| Formula | Space group | System | Method | Total energy with respect to the P3m1 structure [meV atom⁻¹] |
|---|---|---|---|---|
| 6H-SiC | P63mc | started as P63mc | PBE | -0.41 |